Calculated properties

Q: What does r2SCAN shifted to the HSE06 gap give for Rb3Cu5O4 (space group P21/c)?
A: The long-wavelength index of refraction is 1.93, the electronic dielectric constant is 3.72, the refractive index at 589 nm is 2.03, the zero-frequency electronic birefringence Δn(0) is 0.029, the birefringence at 589 nm is 0.038 and the νd is 12.

Q: What does r2SCAN shifted to the HSE06 gap give for VYCa2O6 (space group P21/c)?
A: The long-wavelength index of refraction is 2.24, the electronic dielectric constant is 5.03, the refractive index at 589 nm is 2.38, the zero-frequency electronic birefringence Δn(0) is 0.027, the birefringence at 589 nm is 0.038 and the νd is 11.

Task: estimate the r2SCAN+U shifted to the HSE06 gap result for UNaFr2Cl6 (space group Fm-3m).
Answer: long-wavelength index of refraction 1.72, electronic dielectric constant 2.95, refractive index at 589 nm 1.76, νd 16, threshold energy for direct absorption of 1 per micrometer 2.99 eV and calculated absorption onset energy minus bandgap 0.15 eV

Task: estimate the r2SCAN+U shifted to the HSE06 gap result for CePb2RbCl8 (space group P2/m).
Answer: long-wavelength index of refraction 1.72, electronic dielectric constant 2.96, refractive index at 589 nm 1.75, zero-frequency electronic birefringence Δn(0) 0.055, birefringence at 589 nm 0.058 and νd 38

Q: What does r2SCAN+U shifted to the HSE06 gap give for CoSO4 (space group F-43m)?
A: The long-wavelength index of refraction is 1.43, the electronic dielectric constant is 2.04, the refractive index at 589 nm is 1.44, the νd is 50, the threshold energy for direct absorption of 1 per micrometer is 4.93 eV and the calculated absorption onset energy minus bandgap is 0.14 eV.

Q: What does r2SCAN shifted to the HSE06 gap + spin-orbit coupling give for BiAsN (space group Cm)?
A: The long-wavelength index of refraction is 3.55, the electronic dielectric constant is 12.6, the refractive index at 589 nm is 3.90, the zero-frequency electronic birefringence Δn(0) is 1.019, the birefringence at 589 nm is 1.237 and the threshold energy for direct absorption of 1 per micrometer is 0.73 eV.

Task: estimate the r2SCAN+rVV10 shifted to the HSE06 gap result for AuK4HCl2 (space group P2/m).
Answer: long-wavelength index of refraction 1.73, electronic dielectric constant 3.00, refractive index at 589 nm 1.79, zero-frequency electronic birefringence Δn(0) 0.038, birefringence at 589 nm 0.060 and νd 15

Q: What does r2SCAN+rVV10 shifted to the HSE06 gap give for Ba2PH (space group P21/c)?
A: The long-wavelength index of refraction is 2.58, the electronic dielectric constant is 6.65, the refractive index at 589 nm is 3.16, the zero-frequency electronic birefringence Δn(0) is 0.080, the birefringence at 589 nm is 0.268 and the threshold energy for direct absorption of 1 per micrometer is 1.90 eV.

Q: What does r2SCAN+rVV10 shifted to the HSE06 gap give for Rb3PmTb2Te6 (space group C2/m)?
A: The long-wavelength index of refraction is 2.48, the electronic dielectric constant is 6.14, the refractive index at 589 nm is 2.78, the zero-frequency electronic birefringence Δn(0) is 0.161, the birefringence at 589 nm is 0.296 and the threshold energy for direct absorption of 1 per micrometer is 2.79 eV.

Q: What does r2SCAN+U+rVV10 shifted to the HSE06 gap give for FeN4H10S2O8 (space group P-1)?
A: The long-wavelength index of refraction is 1.64, the electronic dielectric constant is 2.70, the refractive index at 589 nm is 1.66, the zero-frequency electronic birefringence Δn(0) is 0.018, the birefringence at 589 nm is 0.019 and the νd is 66.

Task: estimate the r2SCAN+U shifted to the HSE06 gap result for BaFe2P2O7F2 (space group Pmmn).
Answer: long-wavelength index of refraction 1.65, electronic dielectric constant 2.72, refractive index at 589 nm 1.67, zero-frequency electronic birefringence Δn(0) 0.023, birefringence at 589 nm 0.025 and νd 61

When CaKF3 (Pnma) is measured, the refractive index is 1.388 (at 589 nm).
Q: What does r2SCAN shifted to the HSE06 gap give for CaKF3 fluoroperovskite (space group Pm-3m)?
A: The long-wavelength index of refraction is 1.40, the electronic dielectric constant is 1.96, the refractive index at 589 nm is 1.41, the νd is 98, the threshold energy for direct absorption of 1 per micrometer is 8.55 eV and the calculated absorption onset energy minus bandgap is 0.18 eV.